At the r2SCAN level, a complex of a Hf dopant on a Si site and a P dopant on a Si site in β-silicon nitride [P6₃/m] (charge state +1, C1 symmetry, close to Cs) shows a mean distance from P to 4 N neighbours (for the defect's P) of 1.643 Å and a net spin moment of 0 μB. According to PBEsol at r2SCAN's lattice, a P dopant on a Ga site in wurtzite gallium(III) nitride [P6₃mc] (trigonal C_3v center, charge q = +2) has a mean distance from P to 4 N neighbours (for the defect's P) of 1.705 Å.